monoclinic Zn$_2$MoO$_7$Te (space group P2$_1$, #4), Te$_{Zn}$, 2a position (0.02, 0, 0.26), optimal growth conditions for forming this defect by r2SCAN with HSE06 band edges (remark: further charges may be stable) -> formation energy ΔE$_f$ with the Fermi level at the center of the bandgap 0.90 eV
wurtzite GaN (space group P63mc), Ca on Ga's site next to a vacancy of Ga by HSE06 hybrid DFT (remark: Ca_Ga–v_Ga(+2) can rearrange into a lower defect; the host may rearrange around Ca_Ga–v_Ga(+2); Ca_Ga–v_Ga can rearrange into a lower defect) -> binding energy for Ca$_{Ga}^{1+}$ + V$_{Ga}^{1+}$ -> (Ca$_{Ga}$–V$_{Ga}$)$^{2+}$ (energy cost of separating the pair) 2.64 eV
tetragonal CdMg$_3$Te$_4$ (space group P$\bar{4}$m2, #115), (114) surface, top layer CdMg3Te4, then CdMg3Te4 by r2SCAN+rVV10 -> surface energy γ 0.45 J/m2
tetragonal InBa$_2$O$_3$F (space group P4/nmm, #129), V$_{Ba}$, crystallographic site 2c, frac. coords. [0.25, 0.25, 0.38] by r2SCAN with HSE06 band edges (remark: further charges may be stable) -> photoluminescence linewidth at room temperature for recombination of a conduction-band electron with the defect in charge state -1 0.60 eV